Simulation summary

[r²SCAN+rVV10] InSeTe2 (P21/m, monoclinic), at 300 K (remark: metallic, and in good metals electrons carry most of the heat; the lattice part leaves out scattering by electrons, so may be too high): lattice thermal conductivity within one 100 nm grain (a) = 2.0 W/(m K), lattice thermal conductivity within one 100 nm grain (b) = 2.0 W/(m K), lattice thermal conductivity within one 100 nm grain (c) = 0.32 W/(m K)